Computed values

Crystal  Symmetry  System  Theory  Remark  Result
Mn on the Si site at the coincidence interface between tetragonal MoSi₂(110) and Ta-terminated TaN(0001) in the WC structure  -  one solute atom per 0.71 nm², matched at 4:9 surface cells, rotated by 0.1°, TaN strained by 2.8% and 2.5%  DFT-r2SCAN  not checked against measurements; an idealized interface, with no sites tried inside the TaN  segregation energy at the most stable site, relative to a substitutional site in bulk MoSi₂ (negative = favorable segregation) -1.11 eV
beta-Ga2O3  C2/m  Li on Ga's site, charge 0, spin 1, on the Ga site with 4 O at a mean 1.84 Å, about C1 symmetry, nucleus: O with 3 Ga at 1.85 to 2.00 Å, 4.93 Å from the atom with the most spin  DD-PBE0 on HSE06 geometries  -  Fermi contact hyperfine coupling a_iso of ¹⁷O -15.4 MHz; ¹⁷O anisotropic HFCC A_aniso (A∥ = A_iso + 2A_aniso) -10.4 MHz; ¹⁷O quadrupole coupling constant 3.65 MHz; local spin population from Voronoi analysis 0.117 electrons
B/c-TaN(100) (single adatom, clean distorted surface)  -  -  RPBE  the same calculation in r2SCAN+rVV10 missed its lab check on barriers; the adatom is metastable, as it's lower once it enters or rearranges the surface; it may sink or react before it hops; a soft, vacancy-free slab, unlike the real crystal  lowest hopping diffusion barrier 2.007 eV; hopping diffusion barrier E_hop along the next-easiest direction after the easiest 2.197 eV
Rh(acac)(CO)2 adsorbed on Rh(111) precovered with 15.9 Zn per nm²  -  1.57 nm² cell, acac: acetylacetonate  optB88-vdW//rev-vdW-DF2  the same calculation in rev-vdW-DF2 missed its lab check on clean surfaces  energy of adsorption (negative = exothermic) -1.07 eV